Ba2HgS3 (Pnma, #62) by r2SCAN => computed band gap 1.76 eV
Fe2O3 (Ia-3) by r2SCAN => magnetization M 0.00 Bohr magnetons per atom [observed: Fe2O3 (maghemite (γ)): saturation moment per atom 0.476 μB (0 K)]
Mg8Pt4B (Fd-3m), (110) surface by r2SCAN => specific surface energy 1.23 J/m²
OsAl31 (Pm-3m, #221), (221) facet by r2SCAN => specific surface energy 1.09 J/m²
Ti5TaC5 (C2/m, #12), interstitial Co by r2SCAN => binding energy (BE) of one additional Co atom -2.66 eV, ΔV on adding one Co atom 8.4 Å3, change in total cell magnetisation on addition of one cobalt atom 0.00 μB
C4N6 (Cmce, #64) by evGW0 from r²SCAN => Eg^dir (evGW₀) 4.97 eV
MgTeO4 (P2/c, #13) by NEVPT2 => Ni(II) ³T2 crystal-field band energy 0.916 eV, E(³T_1(F)) of Ni²⁺ 1.62 eV, energy of the ³T_1(³P) absorption band of Ni²⁺ 3.25 eV
Zn12HfGe5O24 (P1), (01-1) surface by r2SCAN => specific surface energy 1.10 J/m²